Computed values

harmonic transition-state theory on r²SCAN+rVV10//rev-vdW-DF2 run on the reaction Ru(CH2CHCH2)2(cod)* + O* → Ru(CH2CHCH2)(CH2CHCH)(cod)* + OH* on Ru(0001) precovered with 7.5 O per nm², 1.59 nm² cell, cod: 1,5-cyclooctadiene (remark: the same calculation in rev-vdW-DF2 missed its lab check on clean surfaces' barriers; may be too fast, as any rise to the separated fragments isn't counted) finished: log10 of the forward rate constant in s⁻¹ (200 °C, per site at unit coverages) = -2.7, log10 of the forward rate constant in s⁻¹ (300 °C, per site at unit coverages) = -0.1, log10 of the forward rate constant in s⁻¹ (400 °C, per site at unit coverages) = 1.8
harmonic transition-state theory on optB88-vdW//rev-vdW-DF2 run on CHCCHCCHC* dissociation into CHCCHCCH* and C* on Rh(100) (remark: the same calculation in rev-vdW-DF2 missed its lab check on barriers; the barrier may be too low, as DFT didn't follow the whole path) finished: log10 of the forward rate constant in s⁻¹ (200 °C) = 2.5, log10 of the forward rate constant in s⁻¹ (300 °C) = 4.4, log10 of the forward rate constant in s⁻¹ (400 °C) = 5.7, log10 of the backward rate constant in s⁻¹ (300 °C, per site at unit coverages) = 1.9
harmonic transition-state theory on r²SCAN+rVV10//rev-vdW-DF2 run on reaction Ir(C2H4)2(acac)* + H* → Ir(C2H4)2* + Hacac* on Ir(211) precovered with 5.5 H per nm², 1.82 nm² cell, Hacac: acetylacetone (enol), acac: acetylacetonate (remark: the same calculation in rev-vdW-DF2 missed its lab check on clean surfaces' barriers; the barrier may be too low, as DFT didn't follow the whole path; DFT didn't follow the whole path; may be too fast, as any rise to the separated fragments isn't counted) finished: log10 of the forward rate constant in s⁻¹ (200 °C, per site at unit coverages) = 4.2, log10 of the forward rate constant in s⁻¹ (300 °C, per site at unit coverages) = 5.8, log10 of the forward rate constant in s⁻¹ (400 °C, per site at unit coverages) = 7.0